At the Boltzmann equation in PET-MAD, on a structure that the potential relaxed and DFT didn't level, Mg2ZnAsP (space group I41/acd, tetragonal) (temperature: 300) shows a mean phonon thermal conductivity κph at room temperature from the Peierls-Boltzmann equation with a learned interatomic potential of 1.12 W/m-K, a largest principal value of the lattice thermal conductivity tensor at room temperature (machine learning interatomic potential, phonon BTE) of 1.25 W/m-K, a κL along the lowest-κ direction at room temperature (MLIP, BTE) of 0.87 W/m-K, a highest-to-lowest directional ratio of lattice thermal conductivity κl at room temperature obtained by solving the BTE with a machine learning potential (MLP) of 1.45, a mean phonon thermal conductivity κph at room temperature for isotopically pure material (Boltzmann transport, machine-learned force field) of 1.13 W/m-K and a MLIP-BTE average phonon linewidth normalized by frequency at room temperature of 3.25 %.

According to DD-RSH-CAM with spin-orbit coupling, Cs2AlTiO3N (space group R3, rhombohedral) has a theoretical band-gap energy of 5.98 eV.